1. Mo3BaO10 [P2_1/c, #14], substitutional Ta on the Mo site, Wyckoff position 4e at (0.33, 0.65, 0.63): r2SCAN with HSE06 band edges (remark: further charges may be stable) zero phonon line (electron capture at charge 0) 2.41 eV, relaxation energy (electron capture at charge 0) 1.14 eV, mean phonon energy (electron capture at charge 0) 55 meV, lower bound on the Huang Rhys factor (electron capture at charge 0) 20.7, classical barrier to nonradiative capture (electron capture at charge 0) 0.35 eV, emission peak if radiative (electron capture at charge 0) 1.27 eV
2. WZn2O4 [C2/c, #15], substitutional F on the O site, site (0.15, 0.29, 0.68), multiplicity 8, Wyckoff letter f: HSE06 hybrid DFT (remark: further charges may be stable) transition level above valence band (+1/0) 0.69 eV, transition level below conduction band (+1/0) 1.18 eV, transition level above valence band (0/-1) 1.12 eV, transition level below conduction band (0/-1) 0.75 eV
3. SnCoCu2Se4 [I-42m, #121], (112) slab, outermost layer 0.5 Se (out of 3 Se), subsurface Cu2CoSn, from the bulk band edges: HSE06 hybrid DFT electron affinity 4.22 eV
4. Ba8ZrTi7O24 [I4mm], (100) surface, ending in Ba8O8 over ZrTi7O16, from the bulk band edges: r2SCAN meta-GGA ionization potential 3.06 eV
5. ZnHo2S4 [Pnma, #62], (110) slab, outermost layer 2 S, subsurface ZnS2: r2SCAN meta-GGA surface energy 0.80 J/m²
6. Rh8Ca3B6 [Fmmm, #69], dilute Al dopant: r2SCAN meta-GGA (remark: it replaces B; with a chemical potential of -1.11 eV for the replaced atom) heat of solution from its element -0.68 eV
7. fluorite CaF2, substitutional La on the Ca site neighboring a F-site vacancy: HSE06 hybrid DFT (remark: La_Ca–v_F(+2) is lower with its parts further apart) net spin moment (charge +2) 0 μB
8. Cu2CdSiSe3S [Cm], In on Cd's site: r2SCAN with HSE06 band edges zero phonon line (hole capture at charge 0) 1.46 eV, relaxation energy (hole capture at charge 0) 0.41 eV, mean phonon energy (hole capture at charge 0) 25 meV, lower bound on the Huang Rhys factor (hole capture at charge 0) 16.8, classical barrier to nonradiative capture (hole capture at charge 0) 0.66 eV, emission peak if radiative (hole capture at charge 0) 1.04 eV
9. Ba2CaBi2 [Cmc21], Bi vacancy, site 4a at 0 0.18 0.74: r2SCAN+rVV10 with HSE06 band edges unpaired electrons (charge +2) 1, unpaired electrons (charge +1) 0.00, unpaired electrons (charge 0) 1
10. garnet Al5Y3O12, B diffusing interstitially, 3+ charge state: r2SCAN meta-GGA (remark: this method missed its lab check) migration barrier (in all three dimensions) 1.27 eV
11. PtCu2.25Fe0.75 [Pm-3m, #221], statistically disordered mixed crystal: r2SCAN meta-GGA mixing energy 7.5 meV/atom, interaction parameter 0.053 eV per shared site, net spin moment 0.67 μB/atom, density 12.42 g/cm³, volume above Vegard's law 0.3 %
12. Al2Ca3O6 [I4/mmm, #139], Al self-interstitial: HSE06 hybrid DFT (remark: further charges may be stable) transition level above valence band (+3/+2) 3.28 eV, transition level below conduction band (+3/+2) 0.92 eV, transition level above valence band (+2/+1) 3.57 eV, transition level below conduction band (+2/+1) 0.63 eV
13. double perovskite WMnCa2O6, (001) slab, outermost layer a half-occupied layer of Ca, subsurface O, O, O, MnW, O, O, O, 2 Ca and O, from the bulk band edges: r2SCAN+U electron affinity 1.01 eV
14. In2HgCu2S5 [Cm, #8], substitutional Mg on the In site, 2a site at x = 0.79, y = 0, z = 0.81, growth conditions giving the lowest defect formation energy: r2SCAN with HSE06 band edges formation energy with Fermi level at valence band top (charge 0) 0.55 eV, formation energy with Fermi level at valence band top (charge -1) 0.57 eV
15. Ca(OH)Cl [P63mc], interstitial Cl: r2SCAN with HSE06 band edges zero phonon line (electron capture at charge 0) 4.68 eV, relaxation energy (electron capture at charge 0) 1.45 eV, emission peak if radiative (electron capture at charge 0) 3.23 eV, emission width at 300 K (electron capture at charge 0) 0.78 eV
16. YB12 [Fm-3m, #225], dilute Si dopant: r2SCAN meta-GGA (remark: it replaces B) heat of solution at saturation 1.69 eV, change of volume 8.4 Å³ per solute atom, strongest binding with a neighbouring vacancy 1.87 eV
17. Sb8Se3S9 [P-1, #2], substitutional vanadium on the Sb site, site multiplicity 2, Wyckoff letter i, coordinates 0.05, 0.47, 0.35: r2SCAN+rVV10 with HSE06 band edges unpaired electrons (charge -3) 3
18. melilite-type ZnSr2Ge2OS6, (110) slab, outermost layer a half-occupied layer of Zn, subsurface 2 S, from the bulk band edges: HSE06 hybrid DFT electron affinity 3.07 eV
19. GeTe2 [I-42d, #122], neutral Ge-site vacancy, μ_Ge at the Ge-rich limit: r2SCAN+rVV10 change of net moment 0.0 μB
20. cubic BAs [F-43m, #216], substitutional Si on the B site neighboring substitutional Si on the B site: HSE06 hybrid DFT transition level above valence band (+2/+1) 1.45 eV, transition level below conduction band (+2/+1) 0.38 eV, transition level above valence band (+1/0) 1.48 eV, transition level below conduction band (+1/0) 0.34 eV
21. berlinite (AlPO4) [P3_121, #152], substitutional F on the O site, 6c site (0.12, 0.71, 0.27): HSE06 hybrid DFT transition level above valence band (+1/-1) 4.55 eV, transition level below conduction band (+1/-1) 3.16 eV
22. Ba2Si5N8 [Pmn2_1, #31], (001) slab, outermost layer Si, subsurface Ba, from the bulk band edges: r2SCAN meta-GGA ionization potential 3.52 eV
23. hexagonal SmH3 [P-3c1, #165], (0001) slab, outermost layer 3 H, subsurface H, from the bulk band edges: r2SCAN meta-GGA (remark: 4f levels left out) ionization potential 4.62 eV
24. forsterite (Mg2SiO4) [Pnma, #62], substitutional N on the O site, Wyckoff 4c, x = 0.41, y = 0.25, z = 0.27, in the chemical potential limit that most favors the defect: r2SCAN with HSE06 band edges formation energy with Fermi level in mid gap 2.08 eV
25. RbNa2BO3 [Pmmn], Si on B's site: r2SCAN with HSE06 band edges transition level above valence band (+1/0) 2.43 eV, transition level below conduction band (+1/0) 2.42 eV, transition level above valence band (0/-1) 3.99 eV, transition level below conduction band (0/-1) 0.86 eV
26. MgP2O6 [C2/c, #15], (110) slab, outermost layer O, subsurface MgO, from the bulk band edges: HSE06 hybrid DFT electron affinity 0.84 eV
27. Mn6N [C2/m, #12], (010) slab, outermost layer a half-occupied layer of Mn2N, subsurface 2 Mn: r2SCAN meta-GGA work function 3.62 eV
28. InSbS3 [Pnma], (101) surface, ending in Sb over S and S: r2SCAN+rVV10 surface energy 0.42 J/m²
29. BaGeSiS4 [P21/m], P on Si's site, in the growth that favours it most: r2SCAN+rVV10 with HSE06 band edges formation energy with Fermi level at valence band top (charge +1) -0.58 eV, formation energy with Fermi level at valence band top (charge 0) 1.66 eV, formation energy with Fermi level at valence band top (charge -1) 3.06 eV
30. BiTeSe [C2/m, #12], (10-1) slab, outermost layer Te, subsurface Bi: r2SCAN+rVV10 surface energy 0.39 J/m²
31. CrF3 [R-3c, #167], (01-12) slab, outermost layer a half-occupied layer of F, subsurface F and Cr, from the bulk band edges: HSE06 hybrid DFT electron affinity 5.29 eV
32. δ-WN [P-6m2, #187], (10-11) slab, outermost layer N, subsurface W and, on the other side, outermost layer W, subsurface N: r2SCAN meta-GGA mean surface energy 1.57 J/m², mean tensile surface stress averaged over directions 4.7 N/m